DFT results

We ran PBEsol on HSE06 geometries on a H–Sc defect pair (H_{i}–Sc_{Hf}) in monoclinic hafnia (charge -1, spin 1/2, about C1 symmetry, nucleus: Hf with 7 O at 2.09 to 2.24 Å and 1 H at 2.35 Å, with the most spin) (remark: hardly checked against measurements for such a metal; this charge is never the stable one; the orbital term is left out, and may be large; the isotropic part lacks core polarization) and found that its ¹⁷⁷Hf isotropic hyperfine parameter a_iso is -9.39 MHz and its ¹⁷⁷Hf anisotropic hyperfine parameter b (A∥ = a + 2b) is 5.10 MHz.

When a vacancy–Sr defect pair (VO–SrHf) in HfZrO4 (HZO) in Pc, No. 7 (polar orthorhombic phase, Hf and Zr in alternate (001) planes, charge -1, spin 1/2, on the O site with 2 Hf and 1 Zr at a mean 2.11 Å, about C1 symmetry, nucleus: Hf with 6 O at 2.03 to 2.22 Å, 3.59 Å from the atom with the most spin) is calculated with HSE06 hybrid DFT (remark: the isotropic part lacks core polarization), the ¹⁷⁷Hf isotropic hyperfine parameter a_iso is 69.0 MHz and the ¹⁷⁷Hf anisotropic hyperfine parameter b (A∥ = a + 2b) is 9.08 MHz.

We ran DD-PBE0 on HSE06 geometries on a vacancy–Si defect pair (VHf–SiHf) in hafnon (hafnium orthosilicate) (charge 0, spin 1, about C1 symmetry, nucleus: Hf with 8 O at 1.99 to 2.37 Å, 2.37 Å from the atom with the most spin) (remark: the isotropic part lacks core polarization) and found that its ¹⁷⁷Hf isotropic hyperfine parameter a_iso is -5.79 MHz and its ¹⁷⁷Hf anisotropic hyperfine parameter b (A∥ = a + 2b) is -0.25 MHz.

When an O–Hf defect pair (O_{i}–Hf_{Al}) in alpha-aluminum oxide (charge 0, spin 1/2, about C1 symmetry, nucleus: Hf with 7 O at 2.00 to 2.21 Å, part of the defect, 3.8 Å from the atom with the most spin) is calculated with DD-PBE0 on HSE06 geometries (remark: this charge is never the stable one; the isotropic part lacks core polarization), the ¹⁷⁷Hf isotropic hyperfine parameter a_iso is 23.3 MHz and the ¹⁷⁷Hf anisotropic hyperfine parameter b (A∥ = a + 2b) is 3.98 MHz.